Q: What does r²SCAN+U give for PuTa3O10 in Fddd?
A: The magnetization is 0.18 T.

Q: What does r²SCAN give for Ta4SnC2As in P-6m2?
A: The (ρλ)_max (worst transport axis) is 23.2 ×10⁻¹⁶ Ω m².

Q: What does r²SCAN give for RhPdAs in P4/nmm?
A: The shear modulus is 43.2 GPa, the Young's modulus (Y) is 119 GPa, the Poisson ratio (ν) is 0.38, the ρ is 10.1 g/cm³, the bulk modulus under hydrostatic loading is 165 GPa and the universal elastic anisotropy index is 1.9.

Q: What does r²SCAN give for La3Ni2Rh4 in P-1?
A: The La 5d orbital occupancy per atom is 2.3, the occupied La 5d band center relative to the Fermi level is -2.78 eV, the La 4f orbital occupancy per atom is 0.3, the occupied La 4f band center relative to the Fermi level is -1.94 eV, the Ni 3d orbital occupancy per atom is 8.8 and the occupied Ni 3d band center relative to the Fermi level is -1.69 eV.

Q: What does HSE give for C11H11NO3S2 in P-1?
A: The calculated bandgap is 2.57 eV.

Task: estimate the r²SCAN+rVV10 result for CoTeSe in P3m1.
Answer: ΔHf -0.22 eV atom⁻¹

Task: estimate the r²SCAN result for Ni5Ga3Si2 in Cmcm.
Answer: real part of the dielectric function at 633 nm -0.33 and imaginary permittivity ε″ at 633 nm 12

Q: What does r²SCAN give for Ni2Cu13 in P-1?
A: The Ni-3d N(EF) per eV per Ni atom is 0.85 and the Cu-3d N(EF) per eV per Cu atom is 0.11.